Calculated properties

[PBEsol] AlIn3NPAs2 (space group #25): formation energy = -0.15 eV per atom